Computed values

orthorhombic AgBaSmSe₃ (#63) | PBE (remark: 4f moments left out) | magnetic moment 0.0 μB per atom
tetragonal NaBiCd₂F₈ (#139) | r2SCAN | magnetic moment 0.0 μB per atom
LuScCo4B4 (P4/mmm) | r2SCAN | magnetic moment 0.0 μB per atom
tetragonal Rb₃PdF₅ (#127) | r2SCAN+rVV10 | magnetic moment 0.0 μB per atom
rhombohedral NaSrBr₃ (#148) | r2SCAN+rVV10 | magnetic moment 0.0 μB per atom
tetragonal CaFe₂Si₂ (#139) | PBE | magnetic moment 0.3 μB per atom
orthorhombic Li₂SnF₆ (#64) | PBE | magnetic moment 0.0 μB per atom
triclinic CoSi₃BP₄ (#1) | PBE | magnetic moment 0.0 μB per atom
Fe2TaSi (Fm-3m) | PBE | magnetic moment 0.0 μB per atom
cubic LaTh₃ (#221) | r2SCAN | magnetic moment 0.0 μB per atom
monoclinic BaMn₂O(PO₄)₂ (#5) | r2SCAN+U (remark: the magnetic order is undecided) | magnetic moment 0.6 μB per atom
K2Mn2V9O17 (P1) | r2SCAN+U (remark: the magnetic order is undecided) | magnetic moment 0.2 μB per atom
trigonal Be₁₁B₂C₅ (#156) | r2SCAN+rVV10 | magnetic moment 0.0 μB per atom
tetragonal LuOF (#129) | PBE | magnetic moment 0.0 μB per atom
antifluorite Rb2S (Fm-3m) | HSE06 | magnetic moment 0.0 μB per atom
half-Heusler TaRhSn | r2SCAN | magnetic moment 0.0 μB per atom
NiMnF6 (R-3) | r2SCAN | magnetic moment 0.6 μB per atom; vs expt.: saturation moment per atom 0.569 μB (LiSbF6 type, 4.2 K, magnetization vs 1/H)
CdI2-type GeS₂ | optB86b-vdW | magnetic moment 0.0 μB per atom
orthorhombic Ca₉Ag (#63) | PBE | magnetic moment 0.0 μB per atom
orthorhombic AgF₄ (#64) | PBE | magnetic moment 0.0 μB per atom
trigonal Lu₂ThO₄F₂ (#164) | r2SCAN | magnetic moment 0.0 μB per atom
tetragonal CoF₄ (#88) | r2SCAN+U | magnetic moment 0.6 μB per atom
orthorhombic Na₂SnF₆ (#70) | r2SCAN | magnetic moment 0.0 μB per atom
inverse perovskite K₃AuO | r2SCAN+rVV10 | magnetic moment 0.0 μB per atom